Simulation summary

Within r2SCAN, a free-standing 0.65 nm thick (11-20) film of molybdenum phosphide in P$\bar{6}$m2 (4 atomic layers, with 5.6 O atoms/nm² adsorbed in an ordered layer on the top face, in a competing spin state with moments of up to 1.06 μB that sum to 1.12 μB) (remark: a lower magnetic state may have been missed; magnetic here, unlike the bulk, perhaps spuriously; functionals differ widely on its moments) is found to have a relative energy per 9-atom cell (above its spin state with moments of up to 0.19 μB that sum to 0.25 μB) of 0.031 eV.